Computed values

We ran HSE06 hybrid DFT on a neutral Tl vacancy in Cs2TlCl5 in I4mm (32-atom cell) and found that its calculated highest occupied to lowest unoccupied eigenvalue gap is 1.548 eV, its net spin magnetisation per cell is 1 μ_B and its largest on-site spin moment is 0.337 μ_B. When the (10-10) surface plane of MgYSc2Zn4 in No. 166 (6.8 Å thick film) is calculated with HSE06 hybrid DFT, the calculated Eg is 0.00 eV. When Cr(Mn) in BaMnNiP2 in No. 119 (1/5 substitution) is calculated with SOGGA (remark: doubtful: it includes the strain energy of another functional's geometry), the substitutional energy is 0.23 eV. We ran HSE06 hybrid DFT on Cu(Zn)× (site 3 of 3) in Cu6Zn6In in No. 12 (26-atom host supercell) and found that its density of states N(E) averaged over approximately EF ± 0.4 eV is 0.197 states/eV per atom. We ran r2SCAN meta-GGA on Nb(Ti) (next to 7 Co and 7 Ti) in Ti4Co3 in No. 148 (1/16 substitution) (remark: doubtful: the cells may be in different spin or electronic states, so their differences needn't come from the stated change) and found that its substitutional energy is 0.36 eV. We ran HSE12s on CaRuIrSi2 in I-4m2 and found that its density of states N(E) averaged over approximately EF ± 0.2 eV is 0.387 states/eV per atom. We ran HSE06 hybrid DFT on In(Ga)× in La3In3Ga in No. 2 (28-atom simulation cell, with respect to the elemental phases) (remark: doubtful: it includes the strain energy of another functional's geometry) and found that its E_f is 0.18 eV. When Rh2CuAl3 in No. 123 is calculated with OFR2 (remark: doubtful: it includes the strain energy of another functional's geometry), the enthalpy of formation is -0.79 eV per atom. We ran r2SCAN+SOC on V2NbTa2C5 in No. 139 and found that its enthalpy of formation is -0.63 eV per atom. We ran DFT (PBEsol) on Va(Nb)× in Nb2NiSi2 in No. 71 (35-atom host supercell) and found that its density of states N(E) averaged over approximately EF ± 0.4 eV is 0.433 states/eV per atom. We ran HISS on the (110) surface of Co3CuAl2 in P4mm (5.9 Å film) and found that its vacuum work function is 4.46 eV. We ran HSE06 hybrid DFT on the (100) surface plane of FeSb2O6 in No. 136 (9.4 Å thick film) (remark: doubtful: it includes the strain energy of another functional's geometry) and found that its E_surf is 1.31 J/m2. When the (010) surface plane of Ti3VC2N2 in No. 12 (6.0 Å thick film) is calculated with DFT-LDA (remark: doubtful: the average over energy may be far from the value at the Fermi level itself, and can even change the other way), the density of states N(E) averaged over approximately EF ± 0.2 eV is 0.488 states/eV per atom. We ran HSE06 hybrid DFT on Ta substituting for W (12-fold site) in TiW in R3 (1 in 16) and found that its substitutional energy is -0.01 eV. When InGaAl6N8 in No. 156 is calculated with PET-OMat-S (machine-learned potential), the enthalpy of formation is -1.11 eV per atom. When BaAgBi in No. 187 is calculated with r2SCAN meta-GGA, the a is 4.933 Å, the unit-cell edge length c is 4.832 Å, the mass density is 7.406 g/cm³, the mean nearest-neighbor separation is 3.144 Å and the minimum interatomic distance is 2.848 Å. We ran BEEF-vdW on the (100) surface plane of RhNiP in No. 129 (3.5 Å thick film) and found that its E_surf is 1.58 J/m2. We ran HSEsol on Mg2HgZnSe2S2 in No. 5 and found that its calculated Eg is 2.39 eV. We ran HSE06 hybrid DFT on C(Si) in Sr2AgGeSi2 in No. 69 (1/8 substitution) and found that its density of states N(E) averaged over approximately EF ± 0.4 eV is 0.144 states/eV per atom. We ran DFT (PBEsol) on Ca2AlCrF10 in No. 2 (remark: doubtful) and found that its me* is 6.58 mₑ. We ran r2SCAN+rVV10 on Au(Ni) (next to 4 Co, 4 Ni and 4 Pd) in FeCo2PdNi4 in No. 115 (1/16 substitution) and found that its density of states N(E) averaged over approximately EF ± 0.4 eV is 0.757 states/eV per atom, its spin polarisation near the Fermi level is -63.35 %, its net spin magnetisation per cell is 38.79 μ_B and its largest on-site spin moment is 3.070 μ_B. When PtGe2 in No. 14 is calculated with HSE06 hybrid DFT, the density of states N(E) averaged over approximately EF ± 0.4 eV is 0.340 states/eV per atom. When Zr6AgIn in Pm-3 is calculated with optB88-vdW, the density of states N(E) averaged over approximately EF ± 0.4 eV is 1.020 states/eV per atom. We ran HLE16 on CdZn3S2Te2 in No. 156 and found that its calculated largest eigenvalue gap in the neighborhood of the Fermi level is 1.630 eV and its calculated highest occupied to lowest unoccupied eigenvalue gap is 1.630 eV.